* ScS2 (#13): r2SCAN+rVV10 density 2.77 g/cm3, decomposition energy (negative if stable) 28 meV/atom, cohesive energy 5.27 eV per atom
* Zr9CoPd8CuPb9 (#119): r2SCAN meta-GGA V/N 22 Å³ per atom
* BeMoSiO6 (#1): r2SCAN meta-GGA enthalpy of formation -2.5 eV per atom
* MnCrOF2 (#1): r2SCAN+U density 4.19 g/cm3, decomposition energy (negative if stable) 94 meV/atom